Computed values

| compound | space group | system | method | remark | result |
|---|---|---|---|---|---|
| gaseous MoMe(CO)2⁻ | - | triplet, anion of: dicarbonyl(methyl)molybdenum | PBE0-D3(BJ)//ωB97X-D3(BJ) | a ground state's spin is unsure | E(singlet) − E(triplet) 0.05 eV |
| amorphous InGaZnO_x (In/Ga/Zn molar ratio 1/1/4) | - | O atom (bonded to 1 In and 3 Zn; 3.50 Å from the defect) at an O vacancy (charge 0; the missing O was bonded to 4 Zn; nearest metals Zn at 1.7 Å, Zn at 1.8 Å, Zn at 2.0 Å, Zn at 2.1 Å and Zn at 2.8 Å) | LAK on r2SCAN geometries | such values missed their lab check; a learned potential made the glass | C_Q (e²qQ/h) of ¹⁷O -3.12 MHz |
| reaction Ir(acac)(CO)2* → Ir(CH3C(O)CC(CH3)O)(CO)2* + H* on Ir(111) precovered with 7.4 Si per nm² | - | 1.61 nm² cell, acac: acetylacetonate | r2SCAN+rVV10//rev-vdW-DF2 | the same calculation in rev-vdW-DF2 missed its lab check on clean surfaces' barriers | forward activation barrier from the adsorbed reactant 1.33 eV; TS energy vs. gas-phase reactant -1.46 eV; coverage-induced shift of the transition-state energy from its clean-surface value, both relative to the gas phase 1.12 eV |
| gaseous BHEt | - | name: ethylhydridoboron | ωB97X-D3(BJ) | - | central atom–ligand distance d(B–H) 1.198 Å; central atom–ligand distance d(B–C) 1.546 Å; C–B–H angle 127 deg |
| CHC(C)O adsorbed on Mo(321) | - | - | RPBE//rev-vdW-DF2 | the same calculation in rev-vdW-DF2 missed its lab check | formation energy relative to CH4(g), H2O(g) and H2(g) 3.47 eV |
| the reaction Ta(CH3)3Cl2(g) + 2 SiCl4(g) + 13/2 H2(g) → TaSi2(s) + 3 CH4(g) + 10 HCl(g) | - | - | ωB97M(2) with measured sublimation enthalpies and rev-vdW-DF2's formation energy of the solid | the same calculation in ωB97M-V missed its lab check | ΔH_r at 298 K 3.69 eV |
| gaseous titanium tetrabromide (TiBr4) | - | Ti atom (bonded to 4 Br), isolated molecule | r2SCAN ΔSCF on r2SCAN+rVV10 geometries | its calibration, in a metal, may not carry over; less sure for a transition metal in a compound | Ti 2p3/2 photoelectron peak position on a vacuum-referenced binding-energy scale calibrated with one experimental line 464.14 eV |
| La3Al | Pm-3m | r2SCAN structure | r2SCAN with spin–orbit coupling + Boltzmann transport with a constant mean free path | not checked against measurements; the lattice has imaginary phonons at 295 K in one or more functionals | three-axis-averaged transverse orbital Δρ/ρ(0) at Bℓ = 100 T nm (ℓ the mean free path) 1.7 %; three-axis-averaged transverse orbital Δρ/ρ(0) at Bℓ = 1000 T nm (ℓ the mean free path) 40 %; longitudinal orbital magnetoresistance Δρ/ρ at Bℓ = 100 T nm, averaged over three axes 1.3 %; longitudinal orbital magnetoresistance Δρ/ρ at Bℓ = 1000 T nm, averaged over three axes 30 % |